At the r2SCAN+rVV10 level, CuInSe2 (copper indium selenide) (space group Pmc21) shows a formation energy of -0.5 eV/atom. Experimentally, CuInSe2 (I-42d) has a formation enthalpy of -200 kJ/mol. According to r²SCAN, Sc3Ni7B2 (scandium nickel boride) (space group Cmmm) has a formation energy of -0.5 eV/atom.